DFT results

Formula & Symmetry & System & Theory & Remark & Result \\
\hline
calcium iridium silicide Ca$_2$Ir$_3$Si & R$\bar{3}$m & - & HSE03+SOC & - & DOS within ~0.4 eV of E$_F$ 0.542 states/eV per atom \\
Bi2Te3-type In$_2$Te$_3$ & - & In-site Na, site fraction 1/14 & DFT-r2SCAN & doubtful: it includes the strain energy of another functional's geometry & energy of substitution 0.03 eV \\
radium gallium arsenide RaGaAs & P3m1 & (11$\bar{2}$0)-oriented surface, 6.5 Å thick film & SG4 & - & electron affinity (EA) 2.58 eV \\
calcium nickel silicide CaNiSi$_2$ & P6$_3$/mmc & (11$\bar{2}$0)-oriented surface, 7.7 Å thick film & HISS & - & computed band gap E$_g$ 0.00 eV \\